Simulation summary

At the r²SCAN level, H bound to the P vacancy in hexagonal MoP [P$\bar{6}$m2, hexagonal] (H coordinated by 3 Mo and 1 P) shows a vibrational energy ħω of H in the fixed host (lowest of three modes) of 71 meV, a vibrational energy ħω of H in the fixed host (middle of three modes) of 71 meV and a vibrational energy ħω of H in the fixed host (highest of three modes) of 110 meV. According to r²SCAN, H at an interstitial site in trigonal W$_{2}$C [P$\bar{3}$1m, trigonal] (another low-energy site, H takes the site of one C and kicks it out, H with 6 W neighbors and 0.42 Å from the nearest ideal C site, host C off-lattice) has a vibrational energy ħω of H in the fixed host (lowest of three modes) of 91 meV, a vibrational energy ħω of H in the fixed host (middle of three modes) of 147 meV and a vibrational energy ħω of H in the fixed host (highest of three modes) of 147 meV. At the r²SCAN level, migration of the H interstitial in trigonal Ta$_{2}$N [P$\bar{3}$1m, trigonal] (at the highest-energy saddle point for 3D diffusion, H coordinated by 4 Ta and 3 N) shows a vibrational energy ħω of H in the fixed host (lower of two modes across the path) of 205 meV and a vibrational energy ħω of H in the fixed host (higher of two modes across the path) of 251 meV. According to r²SCAN, migration of the H interstitial in hexagonal Re [P6$_{3}$/mmc, hexagonal] (at the top of the highest barrier on the 3D diffusion pathway, 3 Re neighboring H) has a vibrational energy ħω of H in the fixed host (lower of two modes across the path) of 232 meV and a vibrational energy ħω of H in the fixed host (higher of two modes across the path) of 240 meV. According to r²SCAN, H migration by the interstitial mechanism in Pt [Fm-3m] (at the highest saddle for diffusion in three dimensions, H next to 6 Pt) (remark: run without spin, though r2SCAN would give the crystal moments) has a vibrational energy ħω of H in the fixed host (lower of two modes across the path) of 86 meV and a vibrational energy ħω of H in the fixed host (higher of two modes across the path) of 100 meV. At the r²SCAN level, H at an interstitial site in cubic Ni$_{3}$Al [Pm$\bar{3}$m, cubic] (H at its preferred site, with 6 Ni in its coordination shell) (remark: run without spin, though r2SCAN would give the crystal moments) shows a vibrational energy ħω of H in the fixed host (lowest of three modes) of 108 meV, a vibrational energy ħω of H in the fixed host (middle of three modes) of 108 meV and a vibrational energy ħω of H in the fixed host (highest of three modes) of 108 meV. At the r²SCAN level, H bound to the Mo vacancy in orthorhombic MoN [Pnma, orthorhombic] (H coordinated by 1 N) shows a vibrational energy ħω of H in the fixed host (lowest of three modes) of 89 meV, a vibrational energy ħω of H in the fixed host (middle of three modes) of 126 meV and a vibrational energy ħω of H in the fixed host (highest of three modes) of 383 meV. According to r²SCAN, H at an interstitial site in hexagonal Zr [P6$_{3}$/mmc, hexagonal] (a further low-energy defect structure, 6 Zr adjacent to the H atom, which lies 2.27 Å from the closest ideal Zr site) has a vibrational energy ħω of H in the fixed host (lowest of three modes) of 96 meV, a vibrational energy ħω of H in the fixed host (middle of three modes) of 96 meV and a vibrational energy ħω of H in the fixed host (highest of three modes) of 107 meV. According to r²SCAN, H at an interstitial site in hexagonal Ta$_{2}$AlC [P6$_{3}$/mmc, hexagonal] (a further low-energy configuration, hydrogen surrounded by 3 tantalum, 3 aluminum and 1 carbon atoms, 2.09 Å off the nearest undisplaced tantalum position) has a vibrational energy ħω of H in the fixed host (lowest of three modes) of 96 meV, a vibrational energy ħω of H in the fixed host (middle of three modes) of 96 meV and a vibrational energy ħω of H in the fixed host (highest of three modes) of 138 meV. According to r²SCAN, H at an interstitial site in cubic Mo$_{3}$Si [Pm$\bar{3}$n, cubic] (additional low-energy H_i geometry, neighbours Si ×1 and Mo ×3, nearest pristine-lattice Si site at 1.63 Å) has a vibrational energy ħω of H in the fixed host (lowest of three modes) of 134 meV, a vibrational energy ħω of H in the fixed host (middle of three modes) of 150 meV and a vibrational energy ħω of H in the fixed host (highest of three modes) of 206 meV.